Calculated properties

- GeTi3O8 (space group R3m): LDA mean electron mass 1.20 electron masses
- W2Mo2S7Se, sheet, +1% biaxial strain in its plane: GGA-PBE mean electron mass 0.38 electron masses
- TiSiO4 (space group P2), -1.5% biaxial strain in the (100) plane: GGA-PBEsol (remark: doubtful) mean electron mass 6.29 electron masses
- Hf3TiS8 (space group P-4m2): vdW-DF-C09 mean electron mass 0.17 electron masses
- Al5P3Sb2 (space group R3m): WC mean electron mass 0.34 electron masses
- Bi2Te2Se, sheet, +0.8% biaxial strain in its plane: SCAN mean electron mass 0.10 electron masses
- ScInGaN3 (space group P3m1), -2.4% biaxial strain in the (10-10) plane: SCAN (remark: doubtful: the cell isn't fully relaxed) mean electron mass 0.44 electron masses
- Pb2TeO5 (space group C2/m): r²SCAN mean electron mass 0.60 electron masses
- YIn3Ga2N6 (space group P3m1): GGA-PBEsol mean electron mass 0.25 electron masses
- Mo2SSe3, sheet, +1.6% biaxial strain in its plane: r²SCAN mean electron mass 0.44 electron masses
- Al3AsSb2 (space group P3m1): GGA-PBE mean electron mass 0.09 electron masses
- Li2TaNbO6 (space group R3): RPBE (remark: doubtful) mean electron mass 1.24 electron masses
- HgTiO3 (space group R-3c): mBJ mean electron mass 0.64 electron masses
- rock-salt SrS (space group Fm-3m): GGA-PBE mean electron mass 0.42 electron masses
- SrPbGeO4 (space group P2_12_12_1), +2.25% biaxial strain in the (010) plane: GGA-PBE (remark: doubtful) mean electron mass 0.92 electron masses
- Ga5AlP4As2 (space group P3m1): GGA-PBE mean electron mass 0.22 electron masses